Task: estimate the HSE06 on r2SCAN geometries result for an O atom (bonded to 2 In, 1 Ga and 1 Zn; 3.48 Å from the defect) at interstitial H (charge -1; as H on metal; nearest metals Zn at 1.6 Å, In at 1.8 Å, Ga at 2.5 Å, Zn at 3.0 Å and In at 3.2 Å) in amorphous InGaZnO4 quenched at 270 K/ps (remark: such values missed their lab check; a learned potential made the glass; usually not the lowest form at this charge).
Answer: quadrupole coupling C_Q of ¹⁷O -2.47 MHz